Simulation summary

crystal & space group & method & mean net atomic charge of Hf from Bader analysis [e] & mean net atomic charge of Zr from Bader analysis [e] & mean net atomic charge of P from Bader analysis [e] \\
\hline
tetragonal HfZr$_{2}$P$_{2}$ & P4/mbm & DFT (r2SCAN) & 0.88 & 1.34 & -1.78 \\